DFT results

An O atom (bonded to 3 Ga; 2.45 Å from the defect) (the lower in coupling of 2 such) at interstitial H (charge -1; as a hydroxyl; nearest metals Ga at 2.5 Å, Ga at 2.6 Å, Ga at 3.1 Å, Ga at 3.1 Å and Ga at 3.2 Å) in am-Ga<sub>2</sub>O<sub>3</sub> was studied in r²SCAN (remark: such values missed their lab check; a learned potential made the glass; metals trap two of the electrons; includes a lasting rearrangement of the glass), where its C_Q (e²qQ/h) of ¹⁷O equals 6.15 MHz and its asymmetry η<sub>Q</sub> of the quadrupole coupling tensor equals 0.13.
Within r2SCAN ΔSCF, Al<sub>La</sub>–Ge<sub>La</sub> in hexagonal lanthanum(III) oxide [P-3m1] (charge -1, atom: Al with 4 O at 1.77 to 1.83 Å, part of the defect) (remark: such values missed their lab check, which had only other elements) is found to have an Al 2p core-level binding energy shift relative to substitutional Al on the La site in charge state 0 of -0.18 eV, an initial-state term of ΔE<sub>B</sub>(Al 2p) (reference: Al on the La site, defect charge 0) of -0.17 eV and a final-state component of the Al 2p CLS (vs. Al_La with q = 0) of -0.01 eV.
Within HSE06, Mg<sub>Hf</sub>–Si<sub>Hf</sub> in hafnium dioxide [Pca2<sub>1</sub>] (charge -1, spin 1/2, about C1 symmetry, nucleus: O with 1 Mg at 2.03 Å and 2 Hf at 2.04 to 2.11 Å, 2.98 Å from the atom with the most spin) (remark: this charge is never the stable one; the electron may be partly the host's own) is found to have a N<sub>p</sub>↑ − N<sub>p</sub>↓ in the atom's PAW sphere of 0.016 electrons.
Interstitial Zn diffusion in θ-aluminium oxide [C2/m] (path: the lowest for long-range travel along one line, charge +2) was studied in r²SCAN (remark: a rival form or path lies close; not checked against measurements), where its migration barrier at a hydrostatic volumetric strain of -1.5% equals 0.881 eV, its migration barrier at a hydrostatic volumetric strain of +1.5% equals 0.920 eV, its migration barrier E<sub>m</sub> (ε<sub>biaxial</sub> = +2%, (001) plane) equals 0.678 eV, its migration energy at -1% strain under uniaxial stress along [100] equals 0.930 eV and its migration energy at +1% strain under uniaxial stress along [100] equals 0.871 eV.
Be<sub>B</sub>–V<sub>N</sub> in h-boron nitride [P6<sub>3</sub>/mmc] (at the measured lattice, charge +2, atom: Be with 3 N at 1.56 to 1.89 Å, part of the defect) was studied in r2SCAN ΔSCF (remark: such values missed their lab check, which had only other elements; functionals differ on Be's initial-state shifts), where its initial-state term of ΔE<sub>B</sub>(Be 1s) (reference: Be on the B site, defect charge -1) equals 5.15 eV and its final-state component of the Be 1s CLS (vs. Be_B with q = -1) equals -0.04 eV.
Within r2SCAN+rVV10 on rescaled rev-vdW-DF2 geometries, Rh in place of one Si atom 3.3 Å below the Ni/Si-terminated NiSi(010) surface (axes b < a < c) (remark: the same calculation in rev-vdW-DF2 missed its lab check on pure metals) is found to have an E<sub>f</sub>(Rh_Si) with respect to solid Rh and Si of 1.06 eV and a seg. energy (ref. like site at depth 5.0 Å, negative favors this site) of -0.96 eV.
The recoil ejection of F from the surface of H-terminated Si(111) (one H per surface Si) after addition of 3.5 HF per nm² (4.66 eV primary knock-on atom F, 0.28 Å deeper than the outermost atom, 1 F–Si bond to the slab, directed along the normal toward vacuum, 1.15 nm² cell, 0 K, one simulation) was studied in r2SCAN molecular dynamics (remark: may be off, as the trajectory didn't conserve energy well), where its potential energy change at 435.51 fs equals 3.88 eV.
Within RPBE//rev-vdW-DF2, the decomposition of surface-bound OCHCH<sub>2</sub>CO to surface-bound CHCH<sub>2</sub>CO and oxygen adatom on Ir(100) is found to have a forward activation barrier from the adsorbed reactant of 0.72 eV.
Within RPBE ΔSCF on r2SCAN+rVV10 geometries, a C atom (bonded to 3 H and C; one of 12 alike) of intact adsorbed Hf(OtBu)4 on adsorbate-free Ru (0001) facet (surface coverage 0.63 nm⁻²) (remark: its lab check passed, but had no case like this) is found to have a C 1s core-level binding energy (CLBE, Fermi-level reference, aligned to one measured peak) of 284.41 eV.
the aqueous cleavage of the Si-N bond of Si(NH2)2(OH)-NHSiH3 (a cluster model of silicon nitride) by F⁻ (1 further explicit water, etchant at 1 mol/L, associative path) was studied in ωB97M-V/SMD//B3LYP-D4 (remark: this method missed its lab check; with so few waters the separated reactants lie too high, so the etchant seems too reactive), where its electronic energy ΔE of the prereaction complex referenced to the free reactants equals -52.1 kJ/mol, its electronic energy of TS1 (Si–F bond formation) relative to the isolated reactants equals -29.0 kJ/mol, its electronic energy of INT1 (adduct) relative to the isolated reactants equals -54.2 kJ/mol, its electronic energy of the hydrogen-transfer transition state (TS2) referenced to the infinitely separated reactants equals -1.6 kJ/mol, its ΔE<sub>el</sub>(separated reactants → adduct IM2) equals -8.1 kJ/mol and its electronic energy of transition state 3, where the silicon–nitrogen bond breaks and hydrogen is transferred, relative to infinitely separated reactants equals -5.6 kJ/mol.
Na substituting for Cd at an undissociated screw dislocation in cadmium(II) telluride [F-43m] (Burgers vector 1/2⟨110⟩, line along ⟨110⟩, core structure: shuffle set, in the middle of a six-membered ring, one defect per 18.5 Å of line) was studied in r²SCAN, where its distance between Na and its closest neighboring atom at the core, charge -1 equals 3.05 angstrom, its Löwdin Q(Na), core site, charge state -1 equals 0.61 e, its separation between the most favourable binding site and the centre of the dislocation core in charge state -1 equals 1.5 angstrom and its percentage excess in Voronoi volume, in the pristine core, at its preferred site in charge state -1 equals -0.9 %.
the bilayer with PtSe<sub>2</sub> below and SnSSe above, AbC CaB stacking, SnSSe layered S-Sn-Se from the bottom (stacking sequence read from the bottom up, capital letters denote anions, lattice-matched by strain) was studied in LDA (remark: not checked against measurements; rough, as the gap is nearly or fully closed), where its relative energy with respect to AbC AbC stacking equals 132.95 meV per unit cell, its distance from the top atomic plane of the lower layer to the bottom atomic plane of the upper layer equals 3.649 angstrom and its electrostatic potential jump from the vacuum below to the vacuum above equals 343.4 mV.
Mg<sub>Al</sub>–Mg<sub>Al</sub> in wurtzite aluminium nitride [P6<sub>3</sub>mc] (charge -1, spin 1/2, about Cs symmetry, nucleus: Mg with 4 N at 1.99 to 2.14 Å, part of the defect, 2.14 Å from the atom with the most spin) was studied in HSE06 (remark: the isotropic part lacks core polarization), where its A<sub>iso</sub>(²⁵Mg) equals 4.97 MHz and its axial component b of the ²⁵Mg hyperfine tensor (A<sub>∥</sub> = A<sub>iso</sub> + 2b) equals -1.78 MHz.
Within PBEsol, the band of the Si-O stretch of OH bonded to Si (mixed with the motion of the slab's own bonds; bend of OH bonded to Si; the higher in wavenumber of 2 such; 2 modes per cell) at the reacting site before the step O-MoCl4* + N2H4 → O-MoCl3(NHNH2)* + HCl (earlier: MoCl5 binds at O-H and loses Cl as HCl) on α-cristobalite SiO<sub>2</sub>(101) slab bearing 4.9 single silanols (≡Si-OH) per square nanometer of surface (cell area 1.6 nm²) (remark: such values missed their lab check in r2SCAN+rVV10) is found to have a harmonic band position averaged over modes with intensities as weights of 955 cm^-1.
substitutional P on the C site with added H near the SiO<sub>2</sub>/4H-SiC{0001} interface (at a depth of 3.8 Å in 4H-SiC, measured from interface 1 between its Si face (0001) and SiO<sub>2</sub>) was studied in HISS (remark: one site in one model; a metastable level in HSE06; the passivant doesn't stay bonded at the defect; the same calculation in HSE06 missed its lab check), where its defect level (+2/+1) above E<sub>V</sub> of 4H-SiC equals 2.27 eV and its defect level (+1/0) above E<sub>V</sub> of 4H-SiC equals 1.10 eV.
Within LAK with a full core hole on r2SCAN geometries, an O atom (of a hydroxyl; neighbours In at 2.16 Å (which has 6 O), In at 2.25 Å (5 O); H at 0.981 Å; 0.98 Å from the defect) at interstitial H (charge +1; as a hydroxyl; nearest metals In at 2.6 Å, In at 2.6 Å, In at 2.6 Å, In at 2.8 Å and In at 3.4 Å) in amorphous In-Zn-O with In:Zn = 5:1 (remark: such values missed their lab check; a learned potential made the glass) is found to have an O K-edge NEXAFS onset shift referenced to the same atom without the defect of 2.27 eV and an O K-edge NEXAFS centroid shift referenced to the same atom without the defect of 1.36 eV.